{"formula": "CdAlSbSe", "sg": "R3m", "xc": "r2SCAN+rVV10", "κph,a (300 K, r2SCAN BTE) [W m⁻¹ K⁻¹]": 9.37, "b-axis lattice thermal conductivity at 300 K from the Boltzmann transport equation with r2SCAN [W m⁻¹ K⁻¹]": 9.37, "c-axis phonon thermal conductivity κph at T = 300 K (Boltzmann transport equation, r²SCAN meta-GGA) [W m⁻¹ K⁻¹]": 7.72, "cutoff MFP giving half of the total lattice thermal conductivity at 300 K by the BTE with the r2SCAN meta-GGA [nm]": 71.8, "mean κ_lat at 300 K with no phonon–isotope scattering (r2SCAN phonon BTE) [W m⁻¹ K⁻¹]": 9.01, "Γ_4ph/Γ_total of heat-carrying phonons at 300 K (r2SCAN, BTE) [%]": 19.5}
{"formula": "Cu3(OH)2F4", "sg": "P21/c", "xc": "r2SCAN+U+rVV10", "maximum on-site magnetic moment [μ_B]": 0.77, "saturation magnetic polarisation Js [T]": 0.00, "energy gain of the FM state over the most stable alternative spin configuration [meV per magnetic atom]": -6}
{"formula": "BiScSe3", "sg": "Pnma", "xc": "DFT (r2SCAN)", "high-frequency dielectric constant ε∞ (r2SCAN)": 9.82}
{"formula": "MgHg2Te3", "sg": "Cc", "case": "(110) face", "xc": "r2SCAN+rVV10", "γ_surf [J/m2]": 0.39}
{"formula": "HfCr2", "sg": "Fd-3m", "xc": "r2SCAN+rVV10", "G-modulus [GPa]": 74, "modulus of elasticity in tension [GPa]": 197}
{"formula": "2H-NbS2", "sg": "P6_3/mmc", "xc": "rev-vdW-DF2", "V/N [Å³/atom]": 19.5}
{"formula": "Li2ZrTeO6", "sg": "R3", "xc": "PBE0", "theoretical Eg (direct) [eV]": 6.10, "calculated density [g/cc]": 5.12, "E_compound − E_competing phases [meV/atom]": 0}
{"formula": "AgZn2GaSe4", "sg": "I-42m", "case": "gap: HSE06, wavelength: 589, thickness: 500", "xc": "r2SCAN with independent particles and HSE06's gap", "spread of the absorption onset energy E_onset between polarisations [eV]": 0.06, "optical absorption coefficient α at 589 nm [per μm]": 3.19, "photovoltaic efficiency limit for an absorber thickness of 500 nm [%]": 23.9, "ε∞ (IPA)": 6.60}
{"formula": "Cd8Te7S", "sg": "P-42m", "xc": "r2SCAN+rVV10", "heat of formation [eV atom⁻¹]": -0.54}
{"formula": "Cd2SiO4", "sg": "R-3", "case": "gap: HSE06, wavelength: 589, thickness: 500", "xc": "r2SCAN with independent particles and HSE06's gap, at 589 nm", "refractive index at 589 nm (for photon energies below the direct gap)": 1.80, "refractive-index anisotropy Δn at 589 nm (when below the direct energy gap)": 0.013}
{"formula": "HfTi2N2", "sg": "Immm", "xc": "DFT (r2SCAN)", "G-modulus [GPa]": 141, "modulus of elasticity in tension [GPa]": 347}
{"formula": "SrZn2O3", "sg": "Pmn2_1", "xc": "hybrid DFT (HSE06)", "theoretical Eg (direct) [eV]": 3.24}
{"formula": "Hg5Re2O10", "sg": "P2_1/c", "xc": "r2SCAN+rVV10", "V/N [Å³/atom]": 17.1}
{"formula": "CuAg", "sg": "P4/mmm", "xc": "DFT (r2SCAN)", "heat of formation [eV atom⁻¹]": 0.12}
{"formula": "Nb3Mo3Al2", "sg": "R32", "xc": "DFT (PBEsol)", "logarithmically averaged phonon energy ħω_log [meV]": 18.5, "London penetration depth λL in the clean limit [nm]": 86, "intrinsic coherence length ξ0 [nm]": 21, "relative spread of the superconducting gap Δk across the Fermi surface [%]": 58, "λ × mean-squared phonon energy [meV²]": 347}
{"formula": "Rb2CrO4", "sg": "Pnma", "case": "(001) face, spin-paired calculation", "xc": "DFT (r2SCAN)", "γ_surf [J/m2]": 0.24}
{"formula": "Au3AsSe4", "sg": "Pmn21", "case": "(021) surface", "xc": "r2SCAN+rVV10", "γ_surf [J/m2]": 0.27}
{"formula": "ZnGaAsS", "sg": "R3m", "xc": "r2SCAN+rVV10", "calculated density [g/cc]": 4.78, "E_compound − E_competing phases [meV/atom]": 41, "cohesive energy (E_coh) [eV atom⁻¹]": 3.38}
{"formula": "LiRu2Si", "sg": "Fm-3m", "case": "(331) face", "xc": "DFT (r2SCAN)", "γ_surf [J/m2]": 2.01}
{"formula": "Y3GeS2", "sg": "P-3m1", "xc": "phonons alone in r2SCAN, at 300 K", "electron mean free path λ at 300 K (r2SCAN, with any SOC correction) [nm]": 6.3, "ρph(300 K) from r2SCAN with any SOC correction [μΩ·cm]": 36.94}
{"formula": "Y6MgRh2", "sg": "Immm", "xc": "DFT (r2SCAN)", "heat of formation [eV atom⁻¹]": -0.47}
{"formula": "Fe8Co3", "sg": "C2/m", "xc": "DFT (r2SCAN)", "theoretical bandgap energy [eV]": 0.00}
{"formula": "stronalsite (Na2SrAl4Si4O16)", "xc": "DFT (r2SCAN)", "static dielectric constant": 6.3}
{"formula": "Mg4ZnO5", "sg": "I4/m", "xc": "G₀W₀@r2SCAN (with r2SCAN's spin-orbit coupling added)", "minimum vertical band gap from one-shot GW with spin-orbit coupling [eV]": 6.99, "theoretical offset of the smallest direct gap above the band gap in G0W0 with SOC [eV]": 0.67}